We ran PBE on a (0001) film of Re3Ni (about 9 Å thick, with Pd for the outermost Ni) and found that its DOS within ~0.2 eV of EF is 0.562 states/eV per atom. When the (010) surface of TaNbW2O8 in Cmmm (10.4 Å film) is calculated with PBE, the DOS within ~0.2 eV of EF is 0.459 states/eV per atom. When Ta2TiC3 in Immm is calculated with r2SCAN, the DOS within ~0.2 eV of EF is 0.291 states/eV per atom. When the (010) TaW surface in Imma (6.8 Å slab) is calculated with LDA, the DOS within ~0.2 eV of EF is 0.984 states/eV per atom. We ran PBE+D3(BJ) on the (101) surface of CuO in P42/mmc (7.6 Å film) and found that its DOS within ~0.2 eV of EF is 0.696 states/eV per atom. We ran PBEsol on O'3-NaNiO2 (remark: doubtful) and found that its DOS within ~0.2 eV of EF is 0.204 states/eV per atom and its spin polarization near EF is 91.52 %. We ran RPBE on a film with its surfaces parallel to the (311) planes of Rh (thickness ≈ 11 Å, Pt substituted for the outermost Rh) and found that its DOS within ~0.2 eV of EF is 1.373 states/eV per atom. We ran PBE on the (001) Fe3Ni2 surface in C2/m (5.5 Å slab) and found that its DOS within ~0.2 eV of EF is 1.084 states/eV per atom, its spin polarization near EF is -65.14 % and its highest spin magnetic moment among all atomic sites is 2.752 μB. When the (100) Sc3RuC4 surface in Immm (8.2 Å slab) is calculated with r2SCAN, the DOS within ~0.2 eV of EF is 0.531 states/eV per atom. We ran r²SCAN+rVV10 on the (110) IrNiGeSi surface in Pmm2 (9.1 Å slab) and found that its DOS within ~0.2 eV of EF is 0.339 states/eV per atom. When PdNb2S6 in C2/m is calculated with r²SCAN+rVV10, the DOS within ~0.2 eV of EF is 0.134 states/eV per atom. When the (010) oP10-FeB4 surface (5.3 Å slab) is calculated with r²SCAN+rVV10 (remark: doubtful), the DOS within ~0.2 eV of EF is 0.437 states/eV per atom. We ran rev-vdW-DF2 on MoSn2S6 in C2/m and found that its DOS within ~0.2 eV of EF is 0.446 states/eV per atom, its spin polarization near EF is 33.23 % and its highest spin magnetic moment among all atomic sites is 0.483 μB. When the (010) W5Mo surface in Cmmm (6.7 Å slab) is calculated with r2SCAN, the DOS within ~0.2 eV of EF is 0.830 states/eV per atom. When the (010) WMo2 surface in Cmmm (19.8 Å slab) is calculated with PBEsol, the DOS within ~0.2 eV of EF is 0.640 states/eV per atom. We ran PBEsol on the (100) CeZnSbO surface in P4/nmm (4.1 Å slab) (remark: doubtful) and found that its DOS within ~0.2 eV of EF is 1.669 states/eV per atom. When the (110) WMoN surface in I41md (7.5 Å slab) is calculated with PBE, the DOS within ~0.2 eV of EF is 0.621 states/eV per atom. We ran PBEsol on the (11-20) RuRh surface in P-6m2 (6.7 Å slab) and found that its DOS within ~0.2 eV of EF is 1.502 states/eV per atom. When the (11-20) Si2CGe surface in P3m1 (3.5 Å slab) is calculated with LDA, the DOS within ~0.2 eV of EF is 0.111 states/eV per atom. When ε-Au3In is calculated with PBE+D3(BJ), the DOS within ~0.2 eV of EF is 0.330 states/eV per atom. When the (111) fcc Ba surface (3.6 Å slab) is calculated with WC, the DOS within ~0.2 eV of EF is 4.198 states/eV per atom. When D0a NbNi3 is calculated with WC, the DOS within ~0.2 eV of EF is 0.676 states/eV per atom. When RbMoRuAs2 in I-4m2 is calculated with PBE, the DOS within ~0.2 eV of EF is 0.604 states/eV per atom. We ran PBE on the (100) MgPb surface in Pmma (10.7 Å slab) (remark: doubtful: the k-mesh, or the interpolation on it, may be too coarse) and found that its DOS within ~0.2 eV of EF is 0.414 states/eV per atom.